Computed values

At the ωB97M-V/SMD//B3LYP-D4 level, Hf–O bond cleavage in Hf(OH)3-OHf(OH)3 (a cluster model of HfO2) by aqueous NH2OH attacking through its O atom (3 further explicit waters, etchant at 1 mol/L, a path on which the metal first binds the new group) (remark: this method missed its lab check; includes the metal's uptake of water; the metal may hold too few waters; forms with a further bridge, which can be much lower, were left out) shows an electronic energy of the reactant complex relative to the isolated reactants of -177.8 kJ mol⁻¹, an electronic energy of TS1 (Hf–O bond formation and H transfer) relative to the separated reactants of -118.8 kJ mol⁻¹, an electronic energy of INT1 (scissile bond intact, new group other than water bound to the metal) relative to the isolated reactants of -164.4 kJ mol⁻¹, a relative electronic energy of TS2 (H transfer, separated reactants as zero) of -140.3 kJ mol⁻¹, a ΔE_elec (separated reactants → Int2, bond intact, new metal-bound group other than H2O) of -174.1 kJ mol⁻¹ and an electronic energy of the third saddle point (Hf-O breaking) relative to the separated-reactant limit of -109.8 kJ mol⁻¹. At the ωB97M-V/SMD//B3LYP-D4 level, the aqueous cleavage of the Si-C bond of Si(CH2SiH3)(OH)2-CH2SiH3 (a cluster model of SiC or SiCO) by acid hydrolysis with H3O⁺ (3 further explicit waters, etchant at 1 mol/L, direct path with no adduct) (remark: this method missed its lab check; probably too high, as the hydronium must stay beside the bond) shows an electronic energy of the reactant complex relative to the isolated reactants of -39.7 kJ mol⁻¹, an electronic energy of the first transition state relative to the separated reactants (H transfer) of 93.4 kJ/mol, an electronic energy of the intermediate relative to the separated reactants (with the bond whole) of 66.2 kJ/mol and an electronic energy of the post-reaction complex with respect to the separated reactants of -113.9 kJ mol⁻¹. At the ωB97M-V/SMD//B3LYP-D4 level, the aqueous cleavage of the Sn-O bond of Sn(OH)3-OZn(OH)(H2O)2 (a cluster model of an oxide of In, Ga, Zn or Sn, such as IGZO or ITO) by F⁻ (3 further explicit waters, etchant at 1 mol/L, a path on which the metal first binds the new group) (remark: this method missed its lab check; includes the metal's uptake of water; the metal may hold too few waters; forms with a further bridge, which can be much lower, were left out) shows an electronic energy of the reactant complex relative to the isolated reactants of -155.2 kJ mol⁻¹, a relative electronic energy of TS1 (Sn–F bond forming, separated reactants = 0) of -126.9 kJ mol⁻¹, an electronic energy of the uncleaved intermediate with a new non-water group attached to the metal, relative to the sum of the isolated reactant energies of -185.1 kJ mol⁻¹, a ΔE_elec of the Sn–O bond-breaking transition state TS2 vs. separated reactants of -122.0 kJ mol⁻¹ and an electronic energy of the post-reaction complex with respect to the separated reactants of -160.9 kJ mol⁻¹. At the ωB97M-V/SMD//B3LYP-D4 level, B–O bond cleavage in B(OH)2-OB(OH)2 (a cluster model of B2O3) by H3PO4 in aqueous solution (3 further explicit waters, etchant at 1 mol/L, associative path) (remark: this method missed its lab check) shows an electronic energy of the reactant complex relative to the isolated reactants of -40.0 kJ mol⁻¹, a relative electronic energy of TS1 (B–O bond forming, separated reactants = 0) of -22.5 kJ mol⁻¹, an electronic energy change from the separated reactants to the first intermediate (adduct) of -32.5 kJ mol⁻¹, a relative electronic energy of TS2 (H transfer, separated reactants as zero) of -19.7 kJ mol⁻¹, an electronic energy of the second intermediate (adduct) relative to the isolated reactants of -24.0 kJ mol⁻¹ and an electronic energy of the third saddle point (B-O breaking) relative to the separated-reactant limit of -21.9 kJ mol⁻¹. At the ωB97M-V/SMD//B3LYP-D4 level, the aqueous cleavage of the Ge-Ge bond of Ge(GeH3)(OH)2-GeH3 (a cluster model of germanium) by water (helped by F⁻) (3 further explicit waters, etchant at 1 mol/L, direct path with no adduct) (remark: this method missed its lab check) shows an electronic energy of the reactant complex relative to the isolated reactants of -53.0 kJ mol⁻¹, an electronic energy of the first transition state relative to the separated reactants (Ge-O forms, Ge-Ge breaks and H transfer) of 56.5 kJ/mol, an electronic energy of the first intermediate relative to the separated reactants (with the bond broken and a new group on the center) of 50.5 kJ/mol, a relative electronic energy of TS2 (H transfer, separated reactants as zero) of 56.4 kJ mol⁻¹, a ΔE_elec of INT2 (bond broken, new group on the center) vs. separated reactants of 54.0 kJ mol⁻¹ and a ΔE_el of the H-transfer transition state TS3 vs. separated reactants of 60.0 kJ mol⁻¹. At the ωB97M-V/SMD//B3LYP-D4 level, hydrolytic Si–Si scission of SiH2(OH)-Si(SiH3)2GeH3, a cluster model for SiGe, in water (3 further explicit waters, in pure water, direct path with no adduct) (remark: this method missed its lab check) shows an electronic energy of the reactant complex relative to the isolated reactants of -37.9 kJ mol⁻¹, an electronic energy of the first transition state relative to the separated reactants (Si-O forms, Si-Si breaks and H transfer) of 25.4 kJ/mol, an electronic energy of the intermediate (bond cleaved, new group on the center) relative to the separated reactants of -5.6 kJ mol⁻¹, a relative electronic energy of TS2 (H transfer, separated reactants as zero) of 8.6 kJ mol⁻¹ and an electronic energy of the post-reaction complex with respect to the separated reactants of -120.2 kJ mol⁻¹. According to ωB97M-V/SMD//B3LYP-D4, the aqueous cleavage of the Si-N bond of Si(NHSiH3)F2-NHSiH3 (a cluster model of silicon nitride) by HF (3 further explicit waters, etchant at 1 mol/L, associative path) (remark: this method missed its lab check) has an electronic energy of the reactant complex relative to the isolated reactants of -20.4 kJ mol⁻¹, an electronic energy change from the isolated reactants to the first TS (silicon–fluorine bond formation and 2 hydrogen transfers) of -16.4 kJ mol⁻¹, an electronic energy change from the separated reactants to the first intermediate (adduct) of -51.8 kJ mol⁻¹, a relative electronic energy of TS2 (H transfer, separated reactants as zero) of -47.1 kJ mol⁻¹, an electronic energy of the second intermediate (adduct) relative to the isolated reactants of -79.6 kJ mol⁻¹ and an electronic energy of the post-reaction complex with respect to the separated reactants of -114.1 kJ mol⁻¹. According to ωB97M-V/SMD//B3LYP-D4, the attack of HF2⁻(aq) that breaks the Al–O bond of Al(OH)2(H2O)-OSi(OH)3 (a cluster representing aluminum silicate) (3 further explicit waters, etchant at 1 mol/L, a path on which the metal first binds the new group) (remark: this method missed its lab check; includes the metal's uptake of water; the metal may hold too few waters; forms with a further bridge, which can be much lower, were left out) has an electronic energy of the reactant complex relative to the isolated reactants of -96.0 kJ mol⁻¹, an electronic energy of TS1 (Al–F bond formation and H transfer) relative to the separated reactants of -77.4 kJ mol⁻¹, an electronic energy of INT1 (scissile bond intact, new group other than water bound to the metal) relative to the isolated reactants of -130.4 kJ mol⁻¹, an E_el(TS2, Al–F forming) − E_el(separated reactants) of -109.0 kJ mol⁻¹, a ΔE_elec (separated reactants → Int2, bond intact, new metal-bound group other than H2O) of -169.8 kJ mol⁻¹ and an E(TS3) − E(separated reactants) for the step with 3 H transfers of -102.0 kJ mol⁻¹. At the ωB97M-V/SMD//B3LYP-D4 level, the aqueous cleavage of the Si-O bond of Si(CH3)3-OSi(CH3)2(OSi(CH3)3) by acid hydrolysis with H3O⁺ (3 further explicit waters, etchant at 1 mol/L, direct path with no adduct) (remark: this method missed its lab check; probably too high, as the hydronium must stay beside the bond) shows an electronic energy of the reactant complex relative to the isolated reactants of -48.4 kJ mol⁻¹, an electronic energy of the transition state relative to the separated reactants (Si-O forms and Si-O breaks) of 27.8 kJ/mol and an electronic energy of the post-reaction complex with respect to the separated reactants of -30.1 kJ mol⁻¹. At the ωB97M-V/SMD//B3LYP-D4 level, Sc–N bond cleavage in Sc(OH)2(H2O)-NHSc(OH)2(H2O) (a cluster model of ScN) by HCl in aqueous solution (3 further explicit waters, etchant at 1 mol/L, its parts already together, a path on which the metal first binds the new group) (remark: this method missed its lab check; includes the metal's uptake of water; the metal may hold too few waters; forms with a further bridge, which can be much lower, were left out) shows an electronic energy of the reactant complex relative to the isolated reactants of -206.7 kJ mol⁻¹, a relative electronic energy of TS1 (Sc–Cl bond forming, separated reactants = 0) of -165.3 kJ mol⁻¹, an electronic energy of the uncleaved intermediate with a new non-water group attached to the metal, relative to the sum of the isolated reactant energies of -206.0 kJ mol⁻¹, an electronic energy ΔE_el of the second TS (H transfer with rupture of the Sc–N bond) referenced to the infinitely separated reactants of -144.9 kJ mol⁻¹ and an electronic energy of the post-reaction complex with respect to the separated reactants of -240.6 kJ mol⁻¹. According to ωB97M-V/SMD//B3LYP-D4, Si(OSiH3)2(CH3)–OSiH3 + HF (aqueous Si–O cleavage, low-k organosilicate cluster model) (3 further explicit waters, etchant at 1 mol/L, associative path) (remark: this method missed its lab check) has an electronic energy of the reactant complex relative to the isolated reactants of -21.9 kJ mol⁻¹, an electronic energy change from the isolated reactants to the first TS (silicon–fluorine bond formation and 2 hydrogen transfers) of 5.6 kJ mol⁻¹, an electronic energy of the adduct intermediate relative to the separated reactants of -0.9 kJ mol⁻¹, an electronic energy ΔE_el of the second TS (H transfer with rupture of the Si–O bond) referenced to the infinitely separated reactants of -0.1 kJ mol⁻¹ and an electronic energy of the post-reaction complex with respect to the separated reactants of -39.3 kJ mol⁻¹. According to ωB97M-V/SMD//B3LYP-D4, the attack of OH⁻(aq) that breaks the Zr–O bond of Zr(OH)3-OSi(OH)3 (a cluster representing zirconium silicate) (3 further explicit waters, etchant at 1 mol/L, hydrolysis) (remark: this method missed its lab check; includes the metal's uptake of water; the metal may hold too few waters; forms with a further bridge, which can be much lower, were left out) has an electronic energy of the reactant complex relative to the isolated reactants of -167.4 kJ mol⁻¹, a classical barrier height for Zr–O bond rupture relative to separated reactants of -125.7 kJ mol⁻¹ and an electronic energy of the post-reaction complex with respect to the separated reactants of -147.3 kJ mol⁻¹. According to ωB97M-V/SMD//B3LYP-D4, the aqueous oxidation of the Si-H bond of SiH(SiH3)2-H (a cluster model of silicon) by H2O2 with H3O⁺ (3 further explicit waters, etchant at 1 mol/L, its parts already together, one-step oxidation) (remark: this method missed its lab check) has an electronic energy of the reactant complex relative to the isolated reactants of -20.3 kJ mol⁻¹ and an electronic energy of the post-reaction complex with respect to the separated reactants of -449.1 kJ mol⁻¹. At the ωB97M-V/SMD//B3LYP-D4 level, B–O bond cleavage in B(OH)2-OSi(OH)3 (a borosilicate glass cluster model) by H3PO4 in aqueous solution (3 further explicit waters, etchant at 1 mol/L, associative path) (remark: this method missed its lab check) shows an electronic energy of the reactant complex relative to the isolated reactants of -57.1 kJ mol⁻¹, a relative electronic energy of TS1 (B–O bond forming, separated reactants = 0) of -34.1 kJ mol⁻¹, an electronic energy of the adduct intermediate relative to the separated reactants of -38.4 kJ mol⁻¹, an electronic energy ΔE_el of the second TS (H transfer with rupture of the B–O bond) referenced to the infinitely separated reactants of -12.1 kJ mol⁻¹ and an electronic energy of the post-reaction complex with respect to the separated reactants of -46.0 kJ mol⁻¹. According to ωB97M-V/SMD//B3LYP-D4, the aqueous cleavage of the Si-O bond of Si(OH)2-O in the ring Si(OH)2O(Si(OH)2O)2 (a cluster model of strained SiO2) by water (helped by H3PO4) (3 further explicit waters, etchant at 1 mol/L, associative path) (remark: this method missed its lab check) has an electronic energy of the reactant complex relative to the isolated reactants of -66.8 kJ mol⁻¹, a relative electronic energy of TS1 (Si–O bond forming, separated reactants = 0) of -46.4 kJ mol⁻¹, an electronic energy of the adduct intermediate relative to the separated reactants of -49.5 kJ mol⁻¹, a second-transition-state electronic energy ΔE measured from the isolated reactants (Si–O bond scission accompanied by 3 H transfers) of -9.4 kJ mol⁻¹ and an electronic energy of the post-reaction complex with respect to the separated reactants of -51.9 kJ mol⁻¹. At the ωB97M-V/SMD//B3LYP-D4 level, the aqueous oxidation of the Si-B bond of SiH2(OH)-BH3⁻ (a cluster model of boron-doped silicon) by HO2⁻ (3 further explicit waters, etchant at 1 mol/L, one-step oxidation) (remark: this method missed its lab check; continuum solvation is poor at so high a charge) shows an electronic energy of the reactant complex relative to the isolated reactants of -41.4 kJ mol⁻¹, an electronic energy of the transition state relative to the separated reactants (Si-O forms, B-O forms, Si-B breaks, O-O breaks and H transfer) of 32.0 kJ/mol and an electronic energy of the post-reaction complex with respect to the separated reactants of -536.8 kJ mol⁻¹. At the ωB97M-V/SMD//B3LYP-D4 level, Si–O bond cleavage in Si(OH)3-OTi(OH)3 (titanium silicate cluster model) by HF with H3O⁺ in aqueous solution (3 further explicit waters, etchant at 1 mol/L, its parts already together, associative path) (remark: this method missed its lab check; includes the metal's uptake of water; the metal may hold too few waters; forms with a further bridge, which can be much lower, were left out) shows an electronic energy of the reactant complex relative to the isolated reactants of -69.6 kJ mol⁻¹, a relative electronic energy of TS1 (Si–F bond forming, separated reactants = 0) of -36.1 kJ mol⁻¹, an electronic energy change from the separated reactants to the first intermediate (adduct) of -72.9 kJ mol⁻¹, a relative electronic energy of TS2 (H transfer, separated reactants as zero) of -59.2 kJ mol⁻¹, an electronic energy of the second intermediate (adduct) relative to the isolated reactants of -76.0 kJ mol⁻¹ and a ΔE_el of the H-transfer transition state TS3 vs. separated reactants of -28.6 kJ mol⁻¹. At the ωB97M-V/SMD//B3LYP-D4 level, the aqueous cleavage of the Si-O bond of Si(OH)F2-OSiH3 (a cluster model of SiO2) by HF2⁻ (2 further explicit waters, etchant at 1 mol/L, associative path) (remark: this method missed its lab check) shows an electronic energy of the reactant complex relative to the isolated reactants of -45.1 kJ mol⁻¹, a relative electronic energy of TS1 (Si–F bond forming, separated reactants = 0) of -42.7 kJ mol⁻¹, an electronic energy change from the separated reactants to the first intermediate (adduct) of -72.2 kJ mol⁻¹, an electronic energy of the second transition state relative to the separated reactants (Si-F forms and 3 H transfers) of -39.2 kJ/mol, an electronic energy of the second intermediate (adduct) relative to the isolated reactants of -101.2 kJ mol⁻¹ and an E(TS3) − E(separated reactants) for the step with 3 H transfers of -56.1 kJ mol⁻¹. According to ωB97M-V/SMD//B3LYP-D4, the aqueous cleavage of the In-As bond of InCl2(H2O)-AsH2 (a cluster model of InAs) by HBr (3 further explicit waters, etchant at 1 mol/L, its parts already together, a path on which the metal first binds the new group) (remark: this method missed its lab check; includes the metal's uptake of water; the metal may hold too few waters) has an electronic energy of the reactant complex relative to the isolated reactants of -46.0 kJ mol⁻¹, a relative electronic energy of TS1 (In–Br bond forming, separated reactants = 0) of -38.2 kJ mol⁻¹, an electronic energy of INT1 (scissile bond intact, new group other than water bound to the metal) relative to the isolated reactants of -72.0 kJ mol⁻¹, a relative electronic energy of TS2 (H transfer, separated reactants as zero) of -10.8 kJ mol⁻¹, a ΔE_elec (separated reactants → Int2, bond intact, new metal-bound group other than H2O) of -64.9 kJ mol⁻¹ and an electronic energy of the third saddle point (In-As breaking) relative to the separated-reactant limit of -49.2 kJ mol⁻¹. At the ωB97M-V/SMD//B3LYP-D4 level, Ta–O bond cleavage in TaO(OH)2-OTaO(OH)2 (a cluster model of Ta2O5) by HCl in aqueous solution (3 further explicit waters, etchant at 1 mol/L, its parts already together, a path on which the metal first binds the new group) (remark: this method missed its lab check; includes the metal's uptake of water; the metal may hold too few waters; forms with a further bridge, which can be much lower, were left out) shows an electronic energy of the reactant complex relative to the isolated reactants of -159.3 kJ mol⁻¹, a relative electronic energy of TS1 (Ta–Cl bond forming, separated reactants = 0) of -129.0 kJ mol⁻¹, an electronic energy of the uncleaved intermediate with a new non-water group attached to the metal, relative to the sum of the isolated reactant energies of -162.0 kJ mol⁻¹ and an electronic energy of the post-reaction complex with respect to the separated reactants of -131.0 kJ mol⁻¹. At the ωB97M-V/SMD//B3LYP-D4 level, Zr–N bond scission by H3PO4(aq) in the Zr(OH)3-NH2 cluster model of an oxidized Zr nitride surface (3 further explicit waters, etchant at 1 mol/L, a path on which the metal first binds the new group) (remark: this method missed its lab check; includes the metal's uptake of water; the metal may hold too few waters) shows an electronic energy of the reactant complex relative to the isolated reactants of -184.8 kJ mol⁻¹, a relative electronic energy of TS1 (Zr–O bond forming, separated reactants = 0) of -163.7 kJ mol⁻¹, an electronic energy of INT1 (scissile bond intact, new group other than water bound to the metal) relative to the isolated reactants of -218.9 kJ mol⁻¹, an E_el(TS2, Zr–O forming) − E_el(separated reactants) of -191.4 kJ mol⁻¹, a ΔE_elec (separated reactants → Int2, bond intact, new metal-bound group other than H2O) of -232.1 kJ mol⁻¹ and an electronic energy of TS3 (Zr–N bond cleavage and H transfer) relative to separated reactants of -185.0 kJ mol⁻¹. According to ωB97M-V/SMD//B3LYP-D4, the aqueous cleavage of the Al-O bond of Al(OH)2(H2O)-OSi(OH)3 (a cluster model of a silicate of Al) by oxalic acid (3 further explicit waters, etchant at 1 mol/L, a path on which the metal first binds the new group) (remark: this method missed its lab check; includes the metal's uptake of water; the metal may hold too few waters; forms with a further bridge, which can be much lower, were left out) has an electronic energy of the reactant complex relative to the isolated reactants of -109.3 kJ mol⁻¹, a relative electronic energy of TS1 (Al–O bond forming, separated reactants = 0) of -73.3 kJ mol⁻¹, an electronic energy of INT1 (scissile bond intact, new group other than water bound to the metal) relative to the isolated reactants of -128.0 kJ mol⁻¹, an E_el(TS2, Al–O forming) − E_el(separated reactants) of -104.3 kJ mol⁻¹, a ΔE_elec (separated reactants → Int2, bond intact, new metal-bound group other than H2O) of -178.5 kJ mol⁻¹ and a ΔE_el of the H-transfer transition state TS3 vs. separated reactants of -122.5 kJ mol⁻¹. At the ωB97M-V/SMD//B3LYP-D4 level, the aqueous cleavage of the Si-O bond of SiF3-OSiH3 (a cluster model of SiO2) by water (helped by NH4⁺) (3 further explicit waters, etchant at 1 mol/L, associative path) (remark: this method missed its lab check) shows an electronic energy of the reactant complex relative to the isolated reactants of -29.9 kJ mol⁻¹, a relative electronic energy of TS1 (Si–O bond forming, separated reactants = 0) of -23.9 kJ mol⁻¹, an electronic energy change from the separated reactants to the first intermediate (adduct) of -46.7 kJ mol⁻¹, a relative electronic energy of TS2 (H transfer, separated reactants as zero) of -38.7 kJ mol⁻¹, an electronic energy of the second intermediate (adduct) relative to the isolated reactants of -56.1 kJ mol⁻¹ and a ΔE_el of the H-transfer transition state TS3 vs. separated reactants of -26.2 kJ mol⁻¹. At the ωB97M-V/SMD//B3LYP-D4 level, hydrolysis of the Ge–O bond in the GeO2 cluster model Ge(OGeH3)(OH)2-OGeH3 by H2O in aqueous solution (3 further explicit waters, in pure water, associative path) (remark: this method missed its lab check) shows an electronic energy of the reactant complex relative to the isolated reactants of -46.4 kJ mol⁻¹, a relative electronic energy of TS1 (Ge–O bond forming, separated reactants = 0) of -25.7 kJ mol⁻¹, an electronic energy change from the separated reactants to the first intermediate (adduct) of -28.5 kJ mol⁻¹, an electronic energy of TS2 (2 H transfers) relative to the separated reactants of 5.4 kJ mol⁻¹, an electronic energy of the second intermediate (adduct) relative to the isolated reactants of -0.3 kJ mol⁻¹ and a ΔE_el of the H-transfer transition state TS3 vs. separated reactants of 7.4 kJ mol⁻¹. At the ωB97M-V/SMD//B3LYP-D4 level, aqueous Si-O bond scission in Si(CH3)3-OSiH3 (low-k OSG cluster model) by 2 HF (3 further explicit waters, etchant at 1 mol/L, its parts already together, direct path with no adduct) (remark: this method missed its lab check) shows an electronic energy of the reactant complex relative to the isolated reactants of -27.0 kJ mol⁻¹, an electronic energy of the transition state relative to the separated reactants (Si-F forms, Si-O breaks and 5 H transfers) of 29.3 kJ/mol and an electronic energy of the post-reaction complex with respect to the separated reactants of -39.6 kJ mol⁻¹. At the ωB97M-V/SMD//B3LYP-D4 level, the oxidation of the Ge–H bond in the Ge cluster model GeH(GeH3)(OH)-H by H2O2 in aqueous solution (3 further explicit waters, etchant at 1 mol/L, one-step oxidation) (remark: this method missed its lab check) shows an electronic energy of the reactant complex relative to the isolated reactants of -36.3 kJ mol⁻¹ and an electronic energy of the post-reaction complex with respect to the separated reactants of -424.3 kJ mol⁻¹. At the ωB97M-V/SMD//B3LYP-D4 level, Si–N bond cleavage by H3PO4 at Si(OH)2-NH in the Si(OH)2NH(SiH2NH)3 ring (silicon nitride cluster model) in aqueous solution (3 further explicit waters, etchant at 1 mol/L, associative path) (remark: this method missed its lab check) shows an electronic energy of the reactant complex relative to the isolated reactants of -56.9 kJ mol⁻¹, a relative electronic energy of TS1 (Si–O bond forming, separated reactants = 0) of -36.8 kJ mol⁻¹, an electronic energy of the adduct intermediate relative to the separated reactants of -81.3 kJ mol⁻¹, a ΔE_elec of the Si–N bond-breaking transition state TS2 vs. separated reactants of -56.4 kJ mol⁻¹ and an electronic energy of the post-reaction complex with respect to the separated reactants of -120.8 kJ mol⁻¹. At the ωB97M-V/SMD//B3LYP-D4 level, the aqueous cleavage of the Ge-F bond of [GeF5-F]²⁻ by OH⁻ (3 further explicit waters, etchant at 1 mol/L, dissociative path) (remark: this method missed its lab check; continuum solvation is poor at so high a charge) shows an electronic energy of the reactant complex relative to the isolated reactants of -36.8 kJ mol⁻¹, an electronic energy of the intermediate relative to the separated reactants (with the bond broken and nothing in its place) of 75.1 kJ/mol and an electronic energy of the post-reaction complex with respect to the separated reactants of -74.1 kJ mol⁻¹. According to ωB97M-V/SMD//B3LYP-D4, aqueous Si–N hydrolysis of the Si(NH2)F2-N(SiH3)2 cluster model of SiN_x with water as the attacking species (3 further explicit waters, in pure water, associative path) (remark: this method missed its lab check) has an electronic energy of the reactant complex relative to the isolated reactants of -24.9 kJ mol⁻¹, a relative electronic energy of TS1 (Si–O bond forming, separated reactants = 0) of -19.7 kJ mol⁻¹, an electronic energy change from the separated reactants to the first intermediate (adduct) of -34.5 kJ mol⁻¹, an electronic energy of TS2 (3 H transfers) relative to the separated reactants of -18.8 kJ mol⁻¹, an electronic energy of the second intermediate (adduct) relative to the isolated reactants of -85.6 kJ mol⁻¹ and an electronic energy of the third transition state (formation of the Si–O bond) with respect to the isolated reactants of -64.2 kJ mol⁻¹. According to ωB97M-V/SMD//B3LYP-D4, the reaction of the HF2⁻ anion with Ge(SiH3)F2–SiH3 (model compound for SiGe) that cleaves the Ge–Si linkage in water (3 further explicit waters, etchant at 1 mol/L, associative path) (remark: this method missed its lab check) has an electronic energy of the reactant complex relative to the isolated reactants of -50.2 kJ mol⁻¹, an electronic energy change from the isolated reactants to the first TS (germanium–oxygen bond formation and 2 hydrogen transfers) of 9.7 kJ mol⁻¹, an electronic energy change from the separated reactants to the first intermediate (adduct) of -26.5 kJ mol⁻¹, an electronic energy of the second transition state relative to the separated reactants (Ge-F forms, Ge-O breaks and H transfer) of -4.1 kJ/mol, an electronic energy of the second intermediate (adduct) relative to the isolated reactants of -56.8 kJ mol⁻¹ and an electronic energy of the third transition state relative to the separated reactants (Ge-F forms and H transfer) of 17.0 kJ/mol. At the ωB97M-V/SMD//B3LYP-D4 level, the aqueous cleavage of the Si-Si bond of SiH2(OH)-SiF3 (a cluster model of silicon) by F⁻ (3 further explicit waters, etchant at 1 mol/L, associative path) (remark: this method missed its lab check) shows an electronic energy of the reactant complex relative to the isolated reactants of -59.8 kJ mol⁻¹, a relative electronic energy of TS1 (Si–F bond forming, separated reactants = 0) of -48.3 kJ mol⁻¹, an electronic energy change from the separated reactants to the first intermediate (adduct) of -79.6 kJ mol⁻¹, a TS2 electronic energy referenced to the free reactants (Si-Si bond-breaking step) of -75.2 kJ mol⁻¹, a ΔE_elec of INT2 (bond broken, new group on the center) vs. separated reactants of -89.1 kJ mol⁻¹ and an electronic energy of the third intermediate relative to the separated reactants (with the bond broken and a new group on the center) of -92.3 kJ/mol. According to ωB97M-V/SMD//B3LYP-D4, aqueous-phase scission by HCl of the Al–O linkage in the [Al(OH)3–OSi(OH)3]⁻ cluster representing a silicate of aluminum (3 further explicit waters, etchant at 1 mol/L, its parts already together, a path on which the metal first binds the new group) (remark: this method missed its lab check; includes the metal's uptake of water; the metal may hold too few waters; forms with a further bridge, which can be much lower, were left out) has an electronic energy of the reactant complex relative to the isolated reactants of -106.8 kJ mol⁻¹, an electronic energy of TS1 (Al–Cl bond formation and H transfer) relative to the separated reactants of -48.2 kJ mol⁻¹, an electronic energy of the uncleaved intermediate with a new non-water group attached to the metal, relative to the sum of the isolated reactant energies of -59.9 kJ mol⁻¹, a ΔE_elec of the Al–O bond-breaking transition state TS2 vs. separated reactants of -53.9 kJ mol⁻¹ and an electronic energy of the post-reaction complex with respect to the separated reactants of -75.5 kJ mol⁻¹.